Simulation summary

Calculations on a Hg<sub>Ga</sub> center in GaNi<sub>9</sub>V<sub>2</sub> [P4/mmm, No. 123] (on 1 of 4 sublattice sites) with r²SCAN yield a DOS near E<sub>F</sub> (about ±0.4 eV) of 0.840 states/eV per atom, a spin polarization near the Fermi level of 25.74 % and a maximum site-projected spin moment of 0.470 μ_B. With r2SCAN+SOC, we obtain for a Ti<sub>V</sub> center in NiPtRuV [Pmmm, No. 47] (on 1 of 8 sublattice sites) a DOS near E<sub>F</sub> (about ±0.4 eV) of 0.858 states/eV per atom. Calculations on Ni<sub>2</sub>PtCoSiGe [Imm2, No. 44] with SOGGA yield a DOS near E<sub>F</sub> (about ±0.4 eV) of 0.754 states/eV per atom. Calculations on 1T-niobium diselenide with HSE yield a DOS near E<sub>F</sub> (about ±0.4 eV) of 0.458 states/eV per atom. Calculations on Ni<sub>2</sub>Co<sub>2</sub>RuFe<sub>3</sub> [Fmm2, No. 42] with GGA-PBEsol yield a DOS near E<sub>F</sub> (about ±0.4 eV) of 1.265 states/eV per atom, a spin polarization near the Fermi level of 6.32 %, a maximum site-projected spin moment of 2.411 μ_B and a mixing enthalpy with respect to Pmmm Ru<sub>2</sub>CoNi and Pmmm Fe<sub>2</sub>CoNi of 1.408 meV per atom. Calculations on Ta substituting for Ni in L12 Ni3Fe [Pm-3m] (1 in 24) with PBEsol+SOC yield a DOS near E<sub>F</sub> (about ±0.4 eV) of 0.956 states/eV per atom, a maximum site-projected spin moment of 2.848 μ_B and a maximum absolute local orbital moment of 0.064 μ_B. With HSE, we obtain for a neutral Sc<sub>Hf</sub> center (next to 12 Al, 3 Hf and 1 Sc) in Al<sub>8</sub>Hf<sub>3</sub>Sc [P3m1, No. 156] (periodic cell with 36 atoms) a DOS near E<sub>F</sub> (about ±0.4 eV) of 0.339 states/eV per atom. With MS-PBEl, we obtain for a W<sub>Cr</sub> center (13-fold site) in RuCr<sub>3</sub> [P4/mmm, No. 123] (on 1 of 24 sublattice sites) (remark: doubtful) a DOS near E<sub>F</sub> (about ±0.4 eV) of 0.727 states/eV per atom, a spin polarization near the Fermi level of 32.85 %, a total magnetic moment per cell of 11.65 μ_B and a maximum site-projected spin moment of 1.593 μ_B.